Computed values

diffusion of the pair of substitutional Si and a vacancy on Ni sites along the Σ9 (221)[1-10] symmetric tilt grain boundary in CsCl-type NiAl | RPBE (remark: not checked against measurements; the defect's lowest form includes an antisite, and might come apart) | defect formation energy at the boundary minus that of the same defect in bulk NiAl: -1.64 eV